Compound  Space group  Theory  Remark  Excess enthalpy over a mechanical mixture of P213 IrSbSe and P213 IrSbS [meV/atom]
ordered IrSbSe0.25S0.75  R3, #146  revTPSS  doubtful: it includes the strain energy of another functional's geometry  8.277
Ir4Sb4Se3S  R3  r2SCAN  -  8.343